{"compound": "CCCHCC* dissociation into CHCC* and C2* on the Al/Ni-terminated NiAl(110) surface", "method": "rev-vdW-DF2", "remark": "not checked against measurements", "surface reaction energy ΔE, each adsorbate in its own cell [eV]": 0.43}
{"compound": "the reaction CHCHCHCHC* → CCHCHCHC* + H* on Si-terminated hexagonal MoSi2(10-11)", "method": "rev-vdW-DF2", "remark": "not checked against measurements", "surface reaction energy ΔE, each adsorbate in its own cell [eV]": 0.29}
{"compound": "clean Ru(0001)", "system": "reaction Mo(NMe2)4 → Mo(NMe2)3* + NMe2* (Mo(NMe2)4 = tetrakis(dimethylamido)molybdenum), A = 1.01 nm² per cell", "method": "rev-vdW-DF2//r2SCAN+rVV10", "remark": "not checked against measurements", "adsorbed-product state energy with respect to the isolated reactants [eV]": -4.57}
{"compound": "cyclo[CCH2CH2CHCH(O)CH2CH2CH]* → cyclo[CCCH2CH2CH(O)CHCH2CH2]* + H* on Ir(211)", "method": "r2SCAN+rVV10//rev-vdW-DF2", "remark": "not checked against measurements", "surface reaction energy ΔE, each adsorbate in its own cell [eV]": -0.77}
{"compound": "loss of one Cl atom from adsorbed Al(C2H5)Cl to the Al/Sc-terminated Al3Sc(111) surface, leaving Al(C2H5)* and Cl*", "method": "r2SCAN+rVV10//rev-vdW-DF2", "remark": "this method puts whole depositions too far uphill", "surface reaction energy ΔE, each adsorbate in its own cell [eV]": 0.00}
{"compound": "otherwise bare GaN(10-10)", "system": "reaction NH2* → NH* + H* (decomposition of an adsorbed fragment; the group's H moves to a surface N atom that is three or more bonds from its site, and its N atom bonds to a surface Ga atom that is two bonds from its site) at two bonded surface atoms (Ga-NH2 and N-H), A = 1.32 nm² per surface cell", "method": "ωB97M-V//r2SCAN+rVV10", "remark": "not checked against measurements", "energy of the products relative to the reactants [eV]": 0.36}
{"compound": "transfer of the cyclic CCHCHCHCH ligand from adsorbed Mo(cyclo[CCHCHCHCH])(CO)2(NO) to the Mo(111) surface, giving Mo(CO)2(NO)* and cyclo[CCHCHCHCH]*", "method": "rev-vdW-DF2", "remark": "this method puts whole depositions too far uphill", "surface reaction energy ΔE, each adsorbate in its own cell [eV]": -0.53}
{"compound": "surface step CH2* + O* → CH* + OH* on the (0001) face of cobalt", "method": "optB88-vdW//rev-vdW-DF2", "remark": "not checked against measurements", "surface reaction energy ΔE, each adsorbate in its own cell [eV]": -0.08}